DFT results

When Sn$_{3}$Si$_{5}$GeC$_{3}$ in Cm, #8 ((001) plane strained biaxially by +3%) is calculated with PBEsol, the atomic volume is 19.0 Å³ per atom.

When MgAl$_{2}$Se$_{4}$ in P-42m, #111 is calculated with r2SCAN, the atomic volume is 25.3 Å³ per atom.

When W$_{2}$TaAl$_{3}$ in Cmmm, #65 is calculated with r2SCAN, the atomic volume is 15.6 Å³ per atom.

When PbAg$_{2}$Se$_{2}$ in P-3m1, #164 is calculated with r2SCAN, the atomic volume is 24.6 Å³ per atom.